AlMo2B2 (P4/mbm, No. 127), (1 1 0) surface plane; RPBE; N adsorption energy (RPBE) -1.76 eV
W4MoC5 (C2), (010) surface; RPBE; N adsorption energy (RPBE) -0.98 eV
ZrTmSb (I4/mmm, No. 139), (0 0 1) surface plane; RPBE; N adsorption energy (RPBE) 0.23 eV
Tc2ZrSb (Fm-3m, No. 225), (1 1 0) surface plane; RPBE; N adsorption energy (RPBE) -1.45 eV
SnY3C (Pm-3m, No. 221), (1 0 0) surface plane; RPBE; N adsorption energy (RPBE) -2.30 eV
ZnIr3 (I4/mmm, No. 139), (1 1 2) surface plane; RPBE; N adsorption energy (RPBE) -0.34 eV; O adsorption energy (RPBE) 0.72 eV; RPBE adsorption energy difference E_ads(N) − E_ads(O) -1.06 eV
PdRuGd2 (Fm-3m, No. 225), (1 1 0) surface plane; RPBE; N adsorption energy (RPBE) -0.69 eV
GaRuLa (Pnma, No. 62), (1 0 1) surface plane; RPBE; N adsorption energy (RPBE) -0.32 eV
NdRhSi (P213), (210) surface; RPBE; N adsorption energy (RPBE) -0.80 eV
AlRu2Y2 (C2/c, No. 15), (1 1 -1) surface plane; RPBE; N adsorption energy (RPBE) -0.86 eV
CuLaSi (I41md, No. 109), (1 1 2) surface plane; RPBE; N adsorption energy (RPBE) -0.99 eV
InNiLa (C2/m, No. 12), (1 0 0) surface plane; RPBE; N adsorption energy (RPBE) -0.97 eV
Pa2Ni8P (Amm2), (010) surface; RPBE; N adsorption energy (RPBE) -2.11 eV
LaPd (Cmcm), (010) surface; RPBE; N adsorption energy (RPBE) -0.76 eV
Ru3ThC (Pm-3m, No. 221), (1 0 0) surface plane; RPBE; N adsorption energy (RPBE) -1.08 eV
CaSi (Pnma, No. 62), (1 0 1) surface plane; RPBE; N adsorption energy (RPBE) -1.18 eV
PtIr2Ni2 (I4/mmm, No. 139), (0 0 1) surface plane; RPBE; N adsorption energy (RPBE) -0.18 eV; O adsorption energy (RPBE) 0.44 eV; RPBE adsorption energy difference E_ads(N) − E_ads(O) -0.62 eV
α-WB (I41/amd, No. 141), (1 1 2) surface plane; RPBE; N adsorption energy (RPBE) -0.52 eV; O adsorption energy (RPBE) -0.61 eV; RPBE adsorption energy difference E_ads(N) − E_ads(O) 0.10 eV
Rh6IrPt4 (C2/m), (31-1) surface; RPBE; N adsorption energy (RPBE) -0.31 eV; O adsorption energy (RPBE) 0.20 eV; RPBE adsorption energy difference E_ads(N) − E_ads(O) -0.51 eV
TbIr2B2 (Fddd), (111) surface; RPBE; N adsorption energy (RPBE) -1.13 eV; O adsorption energy (RPBE) -1.54 eV; RPBE adsorption energy difference E_ads(N) − E_ads(O) 0.41 eV
LaLiSb2 (P4/nmm, No. 129), (1 0 2) surface plane; RPBE; N adsorption energy (RPBE) 0.32 eV
NiMoP (P-62m, No. 189), (11-21) surface plane; RPBE; N adsorption energy (RPBE) -1.10 eV; O adsorption energy (RPBE) -1.03 eV; RPBE adsorption energy difference E_ads(N) − E_ads(O) -0.07 eV
MoZrP (P-62m, No. 189), (11-21) surface plane; RPBE; N adsorption energy (RPBE) -1.92 eV
MoW2C3 (R32, No. 155), (11-20) surface plane; RPBE; N adsorption energy (RPBE) -0.92 eV
Rh2LaSi2 (I4/mmm, No. 139), (0 0 1) surface plane; RPBE; N adsorption energy (RPBE) -1.22 eV
NiScSi (Pnma, No. 62), (1 0 1) surface plane; RPBE; N adsorption energy (RPBE) -0.89 eV